Simulation summary

[rev-vdW-DF2] cubic TiBr4 (remark: not checked against measurements): E_f (from solid Ti and Br₂ gas) = -1.4 eV per atom
[rev-vdW-DF2] tetragonal niobium oxide (Nb4O5) in P42/nmc, tetragonal (remark: not checked against measurements; open d shells are described poorly without a U): E_f = -2.3 eV per atom
[PBEsol on r²SCAN geometries] tetragonal iridium oxide (IrO2) in P42/mnm, tetragonal: E_f = -0.9 eV per atom [lab value: formation enthalpy = -242.7 kJ/mol (298.15 K)]
[optB86b-vdW on r²SCAN geometries] TaN in P-62m: E_f = -1.3 eV per atom [lab value: TaN (hexagonal): formation enthalpy = -1.3 eV/atom (298 K)]
[RPBE//rev-vdW-DF2] orthorhombic hafnium phosphide (Hf2P) in Pnnm, orthorhombic (remark: not checked against measurements): E_f (from solid Hf and black phosphorus) = -1.0 eV per atom
[r²SCAN+rVV10//rev-vdW-DF2] orthorhombic WOF3 in P212121, orthorhombic (remark: not checked against measurements; open d shells are described poorly without a U): E_f (from solid W and O₂ gas and F₂ gas) = -2.7 eV per atom
[r²SCAN+rVV10//rev-vdW-DF2] Magnéli phase V4O7 (remark: not checked against measurements; open d shells are described poorly without a U): E_f = -2.7 eV per atom [lab value: formation enthalpy = -631 kcal/mol (298 K)]
[r²SCAN+rVV10//rev-vdW-DF2] MoI3 in P63/mcm (remark: not checked against measurements; has imaginary modes; open d shells are described poorly without a U): E_f (from solid Mo and I₂ gas) = -0.7 eV per atom
[DFT-r2SCAN] tetragonal Ti-Al compound TiAl in P4/mmm, tetragonal (remark: run without spin, though r2SCAN would give the crystal moments): E_f = -0.5 eV per atom [lab value: TiAl (γ, P4/mmm): formation enthalpy = -75.32 kJ/mol (300 K)]
[RPBE//rev-vdW-DF2] orthorhombic tantalum iodide (TaI5) in Pnma, orthorhombic (remark: not checked against measurements): E_f (from solid Ta and I₂ gas) = -0.4 eV per atom
[RPBE//rev-vdW-DF2] tetragonal zirconium silicide (Zr3Si) in P42/n, tetragonal: E_f = -0.6 eV per atom [lab value: formation enthalpy = -52 kcal/mol (single crystal, 298.15 K)]
[RPBE//rev-vdW-DF2] A15 Mo3Si in Pm-3n, cubic: E_f = -0.3 eV per atom [lab value: formation enthalpy = -116.4 kJ/mol (cubic)]